DFT results

According to SG4, Co3Si2Ge2 (space group Cm) (remark: doubtful: the cell and its end members may not have kept one structure) has a mixing enthalpy with respect to C2/m Co$_3$Ge$_4$ and C2/m Co$_3$Si$_4$ of 12.38 meV per atom.
According to HSE06, Co$_3$SiGe$_3$ (space group Cm) (remark: doubtful: the cell and its end members may not have kept one structure) has a mixing enthalpy with respect to C2/m Co$_3$Ge$_4$ and C2/m Co$_3$Si$_4$ of 2.927 meV per atom.